Simulation summary

formula	space group	system	functional	result
orthorhombic MgInBr3(010)	Pnma	3.9 Å film	AM05	electron affinity 2.31 eV
monoclinic Ga4Al3As6Sb	Cm	neutral As-on-Al antisite defect (site 1 of 3), 56-atom cell	mBEEF	calculated gap between filled and empty levels 0.000 eV